According to r2SCAN, a neutral N interstitial in SrPtGa in P-6m2 (24-atom cell, from the pure elements) (remark: doubtful) has a formation energy of -0.5 eV. According to GAM, Fe5Mn2(100) surface in P-1, #2 (d_slab = 8.7 Å) has a magnetic moment of 3.2 μB/atom. At the r2SCAN level, Sr2CaAs2O8 in R-3m shows a formation energy of -2.5 eV/atom. At the r2SCAN level, AuMgBaSiGe in C2221, #20 shows a density of states within about 0.4 eV of the Fermi level of 0.272 states/eV per atom and an energy of mixing from BaMgAuSi2 and BaMgAuGe2 in the I-4m2 structure of -4.356 meV/atom. At the PBEsol level, a F_O center (6-fold site) in TaEuBa2O6 in I4/m, #87 (1 out of 18) shows a lattice constant a of 5.968 Å, a lattice constant c of 8.642 Å, a mean distance from the doped site to its nearest neighbour of 2.225 Å and a change in volume per atom of 1.570 %. At the r2SCAN+D3(BJ)+SOC level, a neutral V_Ca center in PtIrCaSi2 in P4/nmm, #129 (supercell of 30 atoms) shows a density of states within about 0.4 eV of the Fermi level of 0.365 states/eV per atom. According to PBEsol, AlAg2(010) surface in P21/m, #11 (d_slab = 8.9 Å) has a surface energy of 1.2 J/m2. According to r2SCAN, Si substituting for Al (site 6 of 6) in GaAl6P2As5 in R3m (1 in 18) (remark: doubtful) has a net spin moment of the cell of 0.378 μB and a largest spin moment on one atom of 0.065 μB. According to PBEsol, Y2MgTe4(010) surface in C2/m, #12 (d_slab = 4.3 Å) has a calculated band gap of 2.1 eV. According to r2SCAN+rVV10, a neutral V_F center (site 3 of 3) in ZnMn3F8 in C222, #21 (pure-element reservoirs, 36-atom supercell) (remark: not the ground state) has a formation energy of 5.4 eV. According to SevenNet-0 (machine-learned potential), an Y_Ca center (next to 4 Ca and 12 Pt) in Pt8LaCa3 in Cm, #8 (1 out of 9) has a substitution energy of -0.5 eV. According to r2SCAN, Y6PSe3S2 in C2/m, #12 has a calculated band gap of 0.0 eV. At the HSE06 level, Nb substituting for Ti in C15 TiCo2 in Fd-3m (1 in 8) shows a substitution energy of 0.4 eV. According to PBEsol+U, V2Mg2SrO8 in R3m, #160 (remark: doubtful: it includes the strain energy of another functional's geometry) has an energy of mixing from Sr3V2O8 and Mg3V2O8 in the R-3m structure of 109.3 meV/atom. According to r2SCAN+SOC, PdTa(100) surface in P4/nmm, #129 (d_slab = 6.6 Å) has a surface energy of 2.7 J/m2. According to PET-OMat-S (machine-learned potential), VCaRbI6 in P312, #149 has a volume of 47 Å³/atom. At the rev-vdW-DF2 level, a neutral Li_i center in ordered TaPtSe2.5Te1.5 in P3m1, #156 (supercell of 36 atoms) shows a density of states within about 0.4 eV of the Fermi level of 0.403 states/eV per atom. According to HSEsol, AgRuTi4(110) surface in P4/mmm, #123 (d_slab = 4.2 Å) (remark: doubtful: it includes the strain energy of another functional's geometry) has a surface energy of 2.3 J/m2. At the PET-MAD-S 1.6 (machine-learned potential) level, AlRu4Nb3 in P4/mmm, #123 shows a formation energy of -0.4 eV/atom. At the MS-PBEl level, a neutral V_Si center in TiSiC2 in P-4m2, #115 (pure-element reservoirs, 32-atom supercell) (remark: doubtful: it includes the strain energy of another functional's geometry) shows a formation energy of 7.2 eV. At the r2SCAN level, Mn substituting for Fe in H2FePO5 in C2/c (1 in 4) (remark: not the ground state; doubtful: the cell isn't fully relaxed) shows a substitution energy of -1.4 eV. According to rSCAN, Mg2GePbP4 in I-4, #82 has a volume of 24 Å³/atom. According to r2SCAN, a Zr_Ti center (site 1 of 3) in Ti5HfN5 in C2/m, #12 (dopant: Zr, 10%) has a lattice constant a of 9.721 Å, a lattice constant b of 4.295 Å, a lattice constant c of 6.120 Å, a mean distance from the doped site to its 4 nearest neighbours of 2.226 Å and a change in volume per atom of 2.234 %. According to r2SCAN, a neutral V_Ni center (5-fold site) in Ga4ZnNi3Y2 in P-4m2, #115 (supercell of 30 atoms) has a mean outward shift of the defect site's first shell of neighbours of -0.063 Å and a largest shift of a host atom of 0.113 Å.